beta-gallium oxide (space group C2/m), tellurium substitutional on oxygen (Te_O), 3-fold Ga-coordinated O site, mean distance 1.91 Å, total magnetic moment 1 μB for q = +1 and 0 μB for q = 0; HSE (remark: one charge is never the lowest (negative U); the host also self-traps holes; from an extrapolated curve; such barriers missed their lab check, and real ones can be far lower); classical capture barrier from the configuration-coordinate curves (hole capture at charge 0): 0.40 eV
IGZO (InGaZnO4) (space group P2/m), vacant indium site (Va_In), with an ordered cation distribution, In sublattice site surrounded by 6 O at 2.19 Å on average, net spin moment 1 μB when the charge is 0 and 2 μB when it is -1, in a metastable geometry when it is 0; HISS (remark: may be a broken-symmetry spin state; one charge is never the lowest (negative U); such barriers missed their lab check, and real ones can be far lower); classical capture barrier from the configuration-coordinate curves (hole capture at charge -1): 0.01 eV; Marcus capture barrier (hole capture at charge -1): 0.01 eV
4H-silicon carbide, beryllium substitutional on silicon (Be_Si), at a hexagonal (h) Si lattice site, total spin moment 2 μB in the 0 charge state and 1 μB in the -1 charge state; DD-r²SCAN (remark: the spin is unsure; the carrier changes its orbital on the way; from an extrapolated curve; such barriers missed their lab check, and real ones can be far lower); classical capture barrier from the configuration-coordinate curves (hole capture at charge -1): 0.03 eV; Marcus capture barrier (hole capture at charge -1): 0.00 eV
wurtzite gallium nitride (space group P6_3mc), rhodium at an interstitial site (Rh_i), total magnetic moment 1 μB for q = 0 and 0 μB for q = -1, metastable configuration at q = 0; DD-r²SCAN (remark: such barriers missed their lab check, and real ones can be far lower); classical capture barrier from the configuration-coordinate curves (electron capture at charge 0): 0.06 eV; Marcus capture barrier (electron capture at charge 0): 0.05 eV; Marcus capture barrier (hole capture at charge -1): 2.09 eV
zinc-blende Si0.5Ge0.5 (space group F-43m), iron at an interstitial site (Fe_i), chemically ordered alloy, total spin moment of 3 μ_B in the +1 charge state and 2 μ_B in the 0 charge state; r²SCAN (remark: from an extrapolated curve; such barriers missed their lab check, and real ones can be far lower); classical capture barrier from the configuration-coordinate curves (electron capture at charge +1): 0.91 eV; classical capture barrier from the configuration-coordinate curves (hole capture at charge 0): 0.00 eV
hafnium silicate (HfSiO4) (space group I4_1/amd), vacant hafnium site (Va_Hf), total magnetic moment 2 μB for q = +2 and 1 μB for q = +1, metastable configuration at q = +1; r²SCAN (remark: one charge would lose its carrier to a band; from an extrapolated curve; such barriers missed their lab check, and real ones can be far lower); classical capture barrier from the configuration-coordinate curves (hole capture at charge +1): 0.20 eV; Marcus capture barrier (hole capture at charge +1): 0.19 eV
diamond cubic silicon, tantalum at an interstitial site (Ta_i), M_tot = 1 μ_B at q = 0, M_tot = 0 μ_B at q = -1; DD-r²SCAN (remark: such barriers missed their lab check, and real ones can be far lower); classical capture barrier from the configuration-coordinate curves (electron capture at charge 0): 0.10 eV; Marcus capture barrier (electron capture at charge 0): 0.06 eV
beta-silicon nitride (space group P6_3/m), germanium-vacancy pair (Ge_Si–Va_N), 3-fold Si-coordinated N site, mean distance 1.74 Å, total magnetic moment 1 μB for q = -2 and 0 μB for q = -3, metastable configuration for q = -2; HISS (remark: it has rearranged away from the named sites; the carrier changes its orbital on the way; such barriers missed their lab check, and real ones can be far lower); classical capture barrier from the configuration-coordinate curves (electron capture at charge -2): 0.17 eV; Marcus capture barrier (electron capture at charge -2): 0.17 eV
monoclinic zirconia, germanium substitutional on zirconium (Ge_Zr), M_tot = 1 μ_B at q = -1, M_tot = 0 μ_B at q = -2; r²SCAN (remark: one charge is never the lowest (negative U); the host also self-traps holes; such barriers missed their lab check, and real ones can be far lower); classical capture barrier from the configuration-coordinate curves (hole capture at charge -2): 0.91 eV; Marcus capture barrier (hole capture at charge -2): 0.81 eV
alpha-quartz silica, nitrogen at an interstitial site (N_i), M_tot = 1 μ_B at q = 0, M_tot = 0 μ_B at q = -1; HSE (remark: such barriers missed their lab check, and real ones can be far lower); classical capture barrier from the configuration-coordinate curves (electron capture at charge 0): 0.23 eV; Marcus capture barrier (electron capture at charge 0): 0.05 eV; classical capture barrier from the configuration-coordinate curves (hole capture at charge -1): 1.99 eV; Marcus capture barrier (hole capture at charge -1): 0.73 eV
monoclinic HfO2 (space group P21/c), Cr on Hf's site, net spin 2 μB at charge 0 and 3 μB at charge -1; HSE (remark: the host also self-traps holes; such barriers missed their lab check, and real ones can be far lower); classical capture barrier from the configuration-coordinate curves (hole capture at charge -1): 0.07 eV; Marcus capture barrier (hole capture at charge -1): 0.03 eV
w-aluminum nitride, antisite nitrogen on the aluminum sublattice (N_Al), total magnetic moment 1 μB for q = +3 and 0 μB for q = +2, metastable configuration at q = +2; HSE (remark: such barriers missed their lab check, and real ones can be far lower); classical capture barrier from the configuration-coordinate curves (hole capture at charge +2): 0.03 eV; Marcus capture barrier (hole capture at charge +2): 0.03 eV
diamond-cubic Ge (space group Fd-3m), C on Ge's site next to interstitial H, net spin 1 μB at charge 0 and 0 μB at charge -1, in a metastable form at charge -1; HSE (remark: from an extrapolated curve; such barriers missed their lab check, and real ones can be far lower); classical capture barrier from the configuration-coordinate curves (hole capture at charge -1): 0.09 eV
cubic gallium arsenide, titanium substitutional on gallium (Ti_Ga), M_tot = 0 μ_B at q = +1, M_tot = 1 μ_B at q = 0; HSE (remark: such barriers missed their lab check, and real ones can be far lower); classical capture barrier from the configuration-coordinate curves (electron capture at charge +1): 1.81 eV; Marcus capture barrier (electron capture at charge +1): 1.62 eV; classical capture barrier from the configuration-coordinate curves (hole capture at charge 0): 0.05 eV; Marcus capture barrier (hole capture at charge 0): 0.04 eV
α-alumina (space group R-3c), vacant oxygen site (Va_O), M_tot = 1 μ_B at q = +1, M_tot = 0 μ_B at q = 0; DD-r²SCAN (remark: such barriers missed their lab check, and real ones can be far lower); classical capture barrier from the configuration-coordinate curves (electron capture at charge +1): 1.96 eV; Marcus capture barrier (electron capture at charge +1): 1.45 eV; classical capture barrier from the configuration-coordinate curves (hole capture at charge 0): 1.92 eV; Marcus capture barrier (hole capture at charge 0): 1.88 eV
Si2N2O (space group Cmc21), vacancy of Si, net spin 1 μB at charge -1 and 0 μB at charge -2, in a metastable form at charge -1; HISS (remark: one charge is never the lowest (negative U); from an extrapolated curve; such barriers missed their lab check, and real ones can be far lower); classical capture barrier from the configuration-coordinate curves (hole capture at charge -2): 0.60 eV